DFT (r2SCAN) gives Ti₆BiN [R-3m] an interband contribution to ε_2 at 0.5 eV of 48, an interband contribution to ε_2 at 0.75 eV of 33, an interband contribution to ε_2 at 1 eV of 27, an interband contribution to ε_2 at 1.25 eV of 27, an interband contribution to ε_2 at 1.5 eV of 27 and an interband contribution to ε_2 at 2 eV of 30.